Calculated properties

Q: What does rev-vdW-DF2 give for Ca5Mg4Al (P4/mmm) (remark: doubtful: it includes the strain energy of another functional's geometry)?
A: The enthalpy of formation is -0.16 eV/atom.

Task: estimate the HSE06 result for Ba2CaTcO6 (I4/m) (remark: doubtful: it includes the strain energy of another functional's geometry).
Answer: enthalpy of formation -2.38 eV/atom

Task: estimate the LDA result for In4Al3N2As5 (R3m) (remark: doubtful: it includes the strain energy of another functional's geometry).
Answer: enthalpy of formation -0.25 eV/atom

Q: What does PBEsol give for MoAsF6 (R-3)?
A: The enthalpy of formation is -2.04 eV/atom.

Q: What does LDA give for ZrNiPdSi2 (I-4m2)?
A: The enthalpy of formation is -0.86 eV/atom.

Q: What does LDA give for Cu8Pb (I4/mmm) (remark: doubtful: it includes the strain energy of another functional's geometry)?
A: The enthalpy of formation is 0.18 eV/atom.

Task: estimate the vdW-DF2 result for Tl2CrFCl3 (Immm).
Answer: enthalpy of formation -1.80 eV/atom

Task: estimate the r2SCAN result for AgFe2SbTe4 (Aem2) (remark: not the ground state).
Answer: enthalpy of formation 0.05 eV/atom

Q: What does PBEsol give for Sr2Cu2SiGe5 (Amm2)?
A: The enthalpy of formation is -0.38 eV/atom.

Task: estimate the r2SCAN result for Ca2MgAu2 (Immm).
Answer: enthalpy of formation -0.71 eV/atom

Q: What does r2SCAN+rVV10 give for Fe2Pt2PdMn2Ni (C2/m)?
A: The enthalpy of formation is -0.33 eV/atom.

Task: estimate the PBEsol result for Li2RuO3 (C2/m).
Answer: enthalpy of formation -1.62 eV/atom

Q: What does SevenNet-0 (machine-learned potential) give for Rb2ScSbTe4 (P2/m)?
A: The enthalpy of formation is -0.92 eV/atom.

Task: estimate the rev-vdW-DF2 result for V2Al (I4/mmm) (remark: doubtful: it includes the strain energy of another functional's geometry).
Answer: enthalpy of formation -0.17 eV/atom

Task: estimate the LDA result for germane (GeH4) (I-43m) (remark: doubtful: it includes the strain energy of another functional's geometry).
Answer: enthalpy of formation 0.05 eV/atom

Task: estimate the r2SCAN result for PbMgSeTe (P2/m).
Answer: enthalpy of formation -0.83 eV/atom

Task: estimate the SevenNet-l3i5 (machine-learned potential) result for Hf2Ir2CoNiAl2 (P-4m2) (remark: doubtful: it relaxed to a cell whose proportions differ from the given one's by over 8%).
Answer: enthalpy of formation -0.81 eV/atom

Q: What does SevenNet-l3i5 (machine-learned potential) give for Au2Cu3 (R-3m)?
A: The enthalpy of formation is 0.04 eV/atom.

Task: estimate the TPSS result for Pd3Au3In2 (Pmmm) (remark: doubtful: it includes the strain energy of another functional's geometry).
Answer: enthalpy of formation -0.38 eV/atom

Task: estimate the r2SCAN result for MnRhPt6 (I4/mmm) (remark: doubtful: it includes the strain energy of another functional's geometry).
Answer: enthalpy of formation -0.28 eV/atom

Task: estimate the MS2 result for Cd2Zn3STe4 (R3m) (remark: doubtful: it includes the strain energy of another functional's geometry).
Answer: enthalpy of formation -0.39 eV/atom

Task: estimate the optB88-vdW result for silane (SiH4) (I-43m).
Answer: enthalpy of formation -0.06 eV/atom

Task: estimate the PET-MAD-S 1.6 (machine-learned potential) result for PdAl3Bi3 (I4mm).
Answer: enthalpy of formation -0.04 eV/atom

Task: estimate the PBEsol result for Tm2PdPtP2 (P-4m2).
Answer: enthalpy of formation -0.86 eV/atom